With r²SCAN+rVV10, we obtain for NaPbZnCl5 (C2/c) a field gradient Vzz (Na) of -1.36 ×10²¹ V/m², a field gradient's asymmetry (Na) of 0.19, a quadrupole coupling size (Na) of 3.43 MHz, a highest NQR line (Na) of 1.72 MHz, a field gradient Vzz (Pb) of -38.1 ×10²¹ V/m² and a field gradient's asymmetry (Pb) of 0.92.
With r2SCAN meta-GGA, we obtain for PdAgAu2 (P4/mmm) a wavelength (dip in reflectance) of 500 nm and a reflectance (dip in reflectance) of 47 %.
With r2SCAN meta-GGA, we obtain for NaEuCu2F8 (I422) a mean electron effective mass of 46.00 electron masses.
With r2SCAN meta-GGA, we obtain for Li2MgCdCl6 (R3) a distance to the next valence band of 0.00 eV.
With r²SCAN+rVV10, we obtain for HgPoCl (C2/m) an electron mass (along b) of 0.056 m_e, an electron mass (along [101]) of 0.28 m_e and an electron mass (at 26° from c) of 0.38 m_e.
Calculations on La2YTaO7 (Cmcm) with r2SCAN meta-GGA yield a mean Bader basin volume (La) of 18.0 Å³, a mean Bader basin volume (Y) of 13.6 Å³, a mean Bader basin volume (Ta) of 9.1 Å³ and a mean Bader basin volume (O) of 14.6 Å³.
With r2SCAN meta-GGA, we obtain for Fe5B2 (Cmmm) a colour CIELAB (L*) of 80, a colour CIELAB (a*) of -1, a colour CIELAB (b*) of 4 and a colour CIELAB (C*) of 4.
Calculations on Fr2Cu3CoF12 (C2/m) with r²SCAN+U yield a mean Bader basin volume (Fr) of 39.6 Å³, a mean Bader basin volume (Cu) of 7.8 Å³, a mean Bader basin volume (Co) of 7.4 Å³ and a mean Bader basin volume (F) of 13.6 Å³.
With r²SCAN shifted to the HSE06 gap, we obtain for SrB2O2(OH)4 (C2/c) a refractive index at long wavelengths of 1.58, an electronic permittivity of 2.50, a refractive index at 589 nm of 1.59, a birefringence at long wavelengths of 0.013, a birefringence at 589 nm of 0.013 and a Abbe number of 87.
Calculations on Ca4LaPd5 (P4/mmm) with r2SCAN meta-GGA yield an elastic constant (C11) of 98.1 GPa, an elastic constant (C12) of 45.5 GPa, an elastic constant (C13) of 42.4 GPa, an elastic constant (C33) of 93.0 GPa, an elastic constant (C44) of 21.8 GPa and an elastic constant (C66) of 24.8 GPa.
With r2SCAN meta-GGA, we obtain for Dy2Co7B3 (P6/mmm) a mean Bader basin volume (Dy) of 14.5 Å³, a mean Bader basin volume (Co) of 11.9 Å³ and a mean Bader basin volume (B) of 8.3 Å³.
Calculations on C4H6FKN2O6S (P-1) with r²SCAN+rVV10 yield a nearest neighbours (K–O) of 2.70 Å.
Calculations on ZrMnIn5 (P4/mmm) with r2SCAN meta-GGA yield a states at the Fermi level per eV per atom of its element (Zr 4d) of 0.63, a states at the Fermi level per eV per atom of its element (Mn 3d) of 0.54, a states at the Fermi level per eV per atom of its element (In 5s) of 0.043 and a states at the Fermi level per eV per atom of its element (In 5p) of 0.16.
Calculations on In8Bi (I4/mmm) with r2SCAN meta-GGA yield a unscreened plasma energy of free electrons of 7.76 eV, a least unscreened plasma energy over polarisations of 7.64 eV, a lowest plasmon of 11.11 eV, a plasmonic quality −ε1/ε2 at 633 nm of 1.7, a sunlight absorbed by an opaque piece of 14 % and a daylight through a 10 nm film of 15 %.
Calculations on VPd6Cu (P4/mmm) with r2SCAN meta-GGA yield a plasma frequency of 3.81 eV, a rms Fermi velocity of 2.92 ×10⁵ m/s, a resistivity times mean free path of 11.3 ×10⁻¹⁶ Ω m², a lowest plasma frequency of 2.57 eV, a highest plasma frequency of 4.30 eV and a resistivity times mean free path along best axis of 9.28 ×10⁻¹⁶ Ω m².
With r2SCAN meta-GGA, we obtain for Sr2RhSi3 (Fmmm) a reflectance (450 nm) of 37 %, a reflectance (550 nm) of 38 %, a reflectance (633 nm) of 49 % and a reflectance (650 nm) of 50 %.